DFT results

* low-density amorphous InGaZnO4 (5.24 g/cm³), O atom (neighbours Ga at 1.89 Å (which has 4 O), Ga at 1.94 Å (4 O), Zn at 2.03 Å (4 O), Zn at 2.10 Å (5 O)), melt-quench model no. 2, without defects, 1 eV smearing, energy calibration from the experimental ZnO peak position: r²SCAN with a full core hole (remark: such values missed their lab check; a learned potential made the glass) onset of the O K-edge absorption (where the cross-section reaches 0.25 Mb) 533.25 eV, centroid of the O K-edge absorption (over 528 to 548 eV) 538.69 eV, peak energy of the O K-edge absorption (1st of 2 peaks) 535.9 eV, peak energy of the O K-edge absorption (2nd of 2 peaks) 545.3 eV